[LAK on r²SCAN geometries] P63mc phase of ZnO incorporating 1.2×10²¹ Tl atoms per cm³ in place of 2.78% of its Zn atoms, neutral dopants in a periodic supercell, undoped r2SCAN lattice parameters, without SOC (remark: not checked against measurements; its carriers are neither clearly free nor bound): mean energy of the majority-spin Tl s level in the conduction band (above the valence band edge) = 1.49 eV, bottom of the majority-spin Tl s level in the conduction band (above the valence band edge) = 1.30 eV, top of the majority-spin Tl s level in the conduction band (above the valence band edge) = 1.59 eV, filling of the majority-spin Tl s level in the conduction band = 91 %, share on Tl of the majority-spin Tl s level in the conduction band = 31 %